Calculated properties

Compound, Space group, Case, Functional, Remark, Result
anatase TiO2, I4_1/amd, "v_Ti, charge 0, spin 1, about C1 symmetry, nucleus: O with 1 O at 1.21 Å and 2 Ti at 2.47 to 2.69 Å, 1.21 Å from the atom with the most spin", r²SCAN on HSE06 geometries, the state is in doubt, ¹⁷O CQ -9.30 MHz; spin density integrated over the atom's Voronoi cell 0.882 electrons
gas-phase reaction TaCl4(NEtMe) → TaCl4(NHMe) + C2H4, -, -, r²SCAN-D4//PBE0-D3(BJ), not checked against measurements, enthalpy of activation at 298 K (one step) 257.1 kJ mol⁻¹
the gas-phase dissociative ionization e⁻ + VOF → VO⁺ + F + 2 e⁻, -, -, CCSD(T)//ωB97X-D3(BJ), not checked against measurements; some of this molecule's thresholds have a large triples correction, thermodynamic energy threshold E_thr at 0 K 13.02 eV
MoSi2, I4/mmm, "S on Si's site at the stacking fault on (110), with a shift of 1/4[1-11]", PBEsol on r²SCAN geometries, not checked against measurements, segregation energy at the site closest to the fault plane (negative = bound) 0.422 eV; segregation energy at the lowest-energy site near the fault (negative = bound) 0.059 eV
2H-WSe2, P6_3/mmc, "Nb_W, 2H phase, at the experimental lattice parameters, q = -1", r²SCAN, "such values missed their lab check, which had only other elements", average change in selenium 3d binding energy from its perfect-crystal value for 6 atoms 2.6 Å from the defect center (initial-state approximation) -0.64 eV; average change in tungsten 4f binding energy from its perfect-crystal value for 6 atoms 3.3 Å from the defect center (initial-state approximation) -0.44 eV; average change in selenium 3d binding energy from its perfect-crystal value for 3 atoms 4.1 Å from the defect center (initial-state approximation) -0.35 eV
TiN, Fm-3m, Ru on N's site, RPBE on r²SCAN geometries, not checked against measurements, "defect formation energy of dissolved Ru, chemical potentials set by bulk Ru and N2 7.32 eV"
CHCCCH2CHCO* → CHCCCH2CHC* + O* on Rh(211), -, -, rev-vdW-DF2, not checked against measurements, ΔrE for separately adsorbed species -0.41 eV
free pair of neutral bromine and mercury atoms, -, "lowest-lying state found, measured from the free-atom dissociation limit", scalar-relativistic ωB97M-V, not checked against measurements, interaction energy at a separation of 0.8 Å 622.2 eV; interaction energy at a separation of 0.9 Å 382.9 eV; interaction energy at a separation of 1 Å 238.1 eV; interaction energy at a separation of 1.1 Å 150.3 eV; interaction energy at a separation of 1.2 Å 96.41 eV; interaction energy at a separation of 1.3 Å 62.50 eV
[MoO2(C4H3O6)(OH)(H2O)]²⁻(aq), -, "distorted octahedral, singlet, ligand bound by 1 alcohol O and 1 carboxyl O, protonated at alcohol O; ligand, in any protonation state: L-tartrate", ωB97M-V/SMD//B3LYP-D4 with no outer waters, -, Wiberg bond order from Mo to the ligand's alcohol O 0.71; Mo–O(carboxy) WBI 0.30; Wiberg index of the molybdenum–oxo bond 1.66; WBI(Mo–OH) 0.73; WBI for the Mo–O_water bond 0.14
interstitial H near the a-HfO2/a-InGaZnO4 interface, -, "5.8 Å into the amorphous InGaZnO4 from interface 1, bonded to 1 O at charge +1, bonded to 1 Ga + 1 In + 1 Zn at charge -1", HSE, one site in one model; one charge is only metastable; the glass itself may hold the carrier; this method missed its lab check, "trap energy ET − EV for the +1/-1 transition, with respect to the a-InGaZnO4 valence band 3.42 eV; (+1/-1) charge transition level below the CBM of amorphous InGaZnO4 -0.79 eV; trap energy ET − EV for the +1/-1 transition, with respect to the a-HfO2 valence band 3.18 eV; (+1/-1) charge transition level below the CBM of amorphous HfO2 2.38 eV"
gaseous HfCp2(NH2)⁺, -, cation of: amidobis(cyclopentadienyl)hafnium, ωB97M-V//ωB97X-D3(BJ), -, multiplicity of the most stable spin state 1
V_O in an m-HfO2(010) stack with W(110) electrodes on both sides and 5.6 excess O/nm², -, "distance to the outermost electrode plane 1.8 Å, interface 1, neighbours: 2 Hf, 2 W, sheet density 9.4×10¹³ cm⁻²", GGA-PBEsol, one site in one model; includes a wider rearrangement of the stack; not checked against measurements, "E_form (EF = electrode Fermi level, μ referenced to molecular O2) 4.57 eV; energy to transfer this site's O into an inner interstitial site of the electrode (negative if energetically favourable) 4.48 eV; interface segregation energy of O from this site, nearer interface (negative if favourable) 0.57 eV"
a free-standing (101) film of 5 cation layers cut from tetragonal (P42/nmc) Hf0.5Zr0.5O2, -, "indexed on a 3.6 × 3.6 × 5.2 Å cell, Hf and Zr in alternate planes, with 4 HF taken up on each face per 45 Å² cell", r²SCAN on r²SCAN+rVV10 geometries, not checked against measurements; it may have no barrier to the lower form; only metastable, "surface energy σ (mean of both faces, relative to the crystal and free HF at 0 K) -1.0 J/m^2; formation energy relative to monoclinic P21/c bulk and gas-phase HF at 0 K -173.5 meV per cation; E_ads per HF on the clean slab (negative if exothermic) -1.617 eV"
monoclinic HfO2, -, "N_O, 4e Wyckoff site, 3 Hf + 1 O neighbours, mean distance 2.19 Å, chemical potentials set to the elemental phases", rev-vdW-DF2 with HSE06 band edges, not checked against measurements, defect formation energy E^f for a mid-gap Fermi level 4.70 eV; q minimizing the formation energy E_f(q) at EF = Eg/2 above the VBM -1 e
Si2H6 on clean amorphous InGaZnO4, -, "coverage 0.86 × 10¹⁴ cm⁻², molecular state", r²SCAN+rVV10, "one small patch, and a learned potential made the glass; at best metastable, as a reacted form is lower in r2SCAN+rVV10", deformation energy of the substrate 0.05 eV; deformation energy of the adsorbate 0.08 eV; adsorbate-surface interaction energy relative to the deformed fragments -1.08 eV; nonlocal dispersion contribution to the adsorption energy -0.36 eV
an interstitial O2 molecule in amorphous Ga-Zn oxide (Ga:Zn = 2:1), -, "at a site beside a void where it rests at charge 0 as a triplet O2 molecule, with O bonded to no metal, and O bonded to no metal", HSE06 (relaxed in HSE06), "a learned potential made the glass; not checked against measurements, and a related check on crystals missed; one site in one model", effective correlation energy U 0.41 eV
amorphous indium gallium zinc oxide with an atomic ratio of In:Ga:Zn = 2:1:3, -, "O atom (bonded to 2 In and 1 Zn; 3.01 Å from the defect) at an O vacancy holding one H (charge +1; as H on metal; the missing O was bonded to 2 In and 1 Zn; nearest metals Zn at 1.8 Å, In at 2.0 Å, In at 2.3 Å, In at 3.3 Å and Zn at 3.5 Å)", r²SCAN, such values missed their lab check; a learned potential made the glass, ¹⁷O quadrupole coupling constant (C_Q) 5.24 MHz; electric field gradient asymmetry parameter 0.46
cleavage of the Si–N bond of the silicon nitride cluster model SiF3-NHSiH3 by HCl in aqueous solution, -, "associative reaction path, 1 M etchant as a preformed complex, 3 added explicit waters", r²SCAN-D4/SMD//B3LYP-D4, this method missed its lab check; ωB97M-V's Si-N barriers are far below those from measured etch rates, maximum Gibbs energy rise from the reactants or any on- or off-path minimum to a later transition state at 25 °C 65.6 kJ mol⁻¹; common logarithm of the transition-state theory (TST) rate per bond per second with 1 molar pre-associated etchant at 25 °C 1.3
α-cristobalite SiO2(101) with 4.9 single silanols per nm², -, "reaction O-H* + SiMe3(NC4H8) → O-SiMe3* + pyrrolidine (first ligand exchange), 1.63 nm² cell", ωB97M-V//r²SCAN+rVV10 with a CCSD(T) cluster correction, not checked against measurements, precursor-state adsorption energy before reaction (negative = bound) -1.05 eV; reaction energy with both reactants and products at infinite separation -0.87 eV
surface reaction Ta((CH3)3CNH)(NH)(ads) → Ta(NH)(ads) + (CH3)3CNH(ads) on N-terminated ε-TaN(10-11), -, -, rev-vdW-DF2, -, breaking Ta-N bond distance at the TS 3.08 Å; modulus of the imaginary harmonic frequency of the transition structure on a rigid slab 119 cm⁻¹; net charge on the adsorbate at the saddle point (Bader partitioning) -0.69 e; ΔE_ZPE‡ for the forward reaction -0.03 eV
free pair of neutral sodium and nickel atoms, -, "lowest state found, a positive value means Ni is the positive end of the dipole", scalar-relativistic r²SCAN, -, μ(R = 1.6 Å) -3.77 D; μ(R = 1.8 Å) -4.00 D; μ(R = 2 Å) -4.30 D; μ(R = 2.2 Å) -4.66 D
SnPtCa, Pnma, "crystal structure from r2SCAN, cell edges b, a, c in order of increasing length", HSE06 + Boltzmann transport with a constant mean free path, the same calculation in r2SCAN missed its lab check; the mean Hall coefficient's sign depends on the scattering that is assumed, "low-field ordinary Hall constant at 295 K for a field applied along the a direction (positive if hole-like) 2.61 ×10⁻¹⁰ m³/C; ordinary low-field Hall coefficient RH for B ∥ b at 295 K (negative for electrons) -4.05 ×10⁻¹⁰ m³/C; ordinary Hall coefficient R0 in the low-field limit (T = 295 K, H ∥ c, negative for electrons) -4.61 ×10⁻¹⁰ m³/C; low-field ordinary Hall constant at 295 K, averaged over field directions (positive if hole-like) -2.01 ×10⁻¹⁰ m³/C"
AlN, P6_3mc, "Ga_Al at the (11-20) prismatic stacking fault, shift vector 1/2[1-101], supercell charge 0", HSE06 on r²SCAN geometries, not checked against measurements, segregation energy at the site closest to the fault plane (negative = bound) -0.045 eV
"Si(110), with one H on each top Si atom", -, "etch step I(g) → I (on its neighbour Si), with the surface's Si-Si parted (the first reaction of I• near the Si-Si chain bond of (*Si)(*SiH)2SiI), 1.25 nm² cell", transition-state theory on HSE06-D3(BJ)//r²SCAN+rVV10, this method missed its lab check on barriers; a barrierless path may exist; another bond may react more easily; semilocal DFT tends to lower or remove radicals' barriers, log10(k/s⁻¹) from the adsorbed state at 25 °C 8.3; log10(k/s⁻¹) from the adsorbed state at 250 °C 10.3; log10(k/s⁻¹) from the adsorbed state at 600 °C 11.3
reaction TiBr* + H* → Ti* + HBr* on Si-terminated C49-TiSi2(021) (axes a < c < b), -, -, rev-vdW-DF2, "this method missed its lab check; only an estimate, as no saddle converged", transition-state energy relative to the separately adsorbed reactants 2.43 eV
InP, -, "B_P, q = -2, no scattering by free electrons or holes", PBEsol (partly with r²SCAN force constants) + T-matrix and Boltzmann transport, the same calculation in r2SCAN missed its lab check on dopants that give free carriers; the defect's scattering is probably a little low, lattice thermal conductivity at room temperature for a defect concentration of 1 × 10¹⁷ cm⁻³ 51.1 W m⁻¹ K⁻¹; 300 K lattice thermal conductivity at a defect density of 1E18 cm-3 50.6 W m⁻¹ K⁻¹; κL at room temperature with 1 × 10¹⁹ defects/cm³ 46.6 W m⁻¹ K⁻¹; 300 K lattice thermal conductivity at a defect density of 1E20 cm-3 31.2 W m⁻¹ K⁻¹; lattice thermal conductivity at room temperature for a defect concentration of 1 × 10²¹ cm⁻³ 16.5 W m⁻¹ K⁻¹
rutile GeO2, P42/mnm, "F on O's site next to a vacancy of Ge, in its lowest form at each charge", DD-r²SCAN, not checked against measurements, "trace of the relaxation volume tensor for q = -3, EF at the VBM 7.4 Å3; ΔV_rel (q = -3, EF = EC) -17.7 Å3; rate of change of the formation energy with equibiaxial tensile strain in (001), charge -3, Fermi level at the top of the valence band -250 meV/%; rate of change of formation energy with axial tensile strain, stress applied along [100] only, charge -3, electron chemical potential at the valence band maximum -65 meV/%"
gas-phase reaction AuCl(NCMe) → AuCl + MeCN, -, NCMe: acetonitrile, PBE0-D3(BJ), -, "reactant Au-N distance to the leaving group 1.959 Å; total Wiberg-Mayer bond index to the leaving ligand 0.44; relaxed stretching force constant of the bond being broken 232 N/m; Q_Bader(L), L = leaving ligand, reactant geometry 0.09 e; electronic dissociation energy to unrelaxed fragments 186 kJ mol⁻¹"
a-In-Ga-O (cation ratio In:Ga = 1:2), -, "O atom (bonded to 2 In and 1 Ga; 3.87 Å from the defect) at an O vacancy (charge +2; the missing O was bonded to 1 In and 2 Ga; nearest metals In at 1.9 Å, Ga at 2.0 Å, Ga at 2.1 Å, In at 3.3 Å and In at 3.4 Å)", HSE06 on r²SCAN geometries, such values missed their lab check; a learned potential made the glass; includes a lasting rearrangement of the glass, ¹⁷O quadrupole coupling constant (C_Q) 5.33 MHz
Si/Ti-terminated TiSi(210) with one outermost Si atom replaced by N, -, axes b < c < a, rev-vdW-DF2, -, vertical position of N above the clean surface's outermost atoms -0.45 Å; deviation of the nitrogen atom from the regular lattice position 0.69 Å; distance between N and the closest Ti atom 1.96 Å; Bader net atomic charge Q(N) -1.49 e; greatest distance moved by a host atom 0.33 Å
an adlayer of atomic H on Al/Cu-terminated θ-CuAl2(101), -, 1.41 nm² cell, RPBE//rev-vdW-DF2, not checked against measurements; lies above a mixture of thinner and denser layers in rev-vdW-DF2, "adlayer formation energy per adsorbate at 8.5/nm², with gas-phase H2 as the reference state -0.03 eV"
free pair of neutral aluminum and krypton atoms, -, "lowest state found, a positive value means Kr is the positive end of the dipole", scalar-relativistic r²SCAN, -, μ(R = 1.8 Å) 5.15 D; μ(R = 2 Å) 4.56 D; μ(R = 2.2 Å) 3.83 D; μ(R = 2.4 Å) 3.07 D; μ(R = 2.6 Å) 2.37 D; μ(R = 2.8 Å) 1.76 D